{"formula": "YAl₅N₆", "sg": "P2/m", "xc": "r2SCAN", "effective mass of electrons [m₀]": 0.45}
{"formula": "Mg₃Zn₂CdTe₆", "sg": "P31m", "xc": "GLLB-SC", "effective mass of electrons [m₀]": 0.14}